Simulation summary

formula; case; theory; remark; log10 of the reactive sticking coefficient at 300 °C, neglecting site blocking by the layer
the reaction NH3* → NH2* + H* on Mo(110) precovered with 1.8 CH2CHCHCH2 per nm²; 1.12 nm² cell; harmonic transition-state theory on optB88-vdW//rev-vdW-DF2; "the same calculation in rev-vdW-DF2 missed its lab check on clean surfaces' barriers; the layer has a lower arrangement that the search missed; any barrier to entering the layer is left out"; -0.7
the reaction CH3OH* → CH3O* + H* on Ru(10-15) precovered with 1.2 chd per nm²; 1.69 nm² cell, chd: 1,3-cyclohexadiene; harmonic transition-state theory on r2SCAN+rVV10//rev-vdW-DF2; "the same calculation in rev-vdW-DF2 missed its lab check on clean surfaces' barriers; any barrier to entering the layer is left out"; 0.0